Compound  Space group  Theory  Calculated smallest valence-to-conduction band gap at the same k-point [eV]
tetragonal tin carbide (SnC)  P4₂/mnm  HSE06  1.917